Simulation summary

Q: What does r2SCAN meta-GGA give for Br3CaClInTl (space group Cm)?
A: The cell volume per atom is 34.7 Å³ per atom.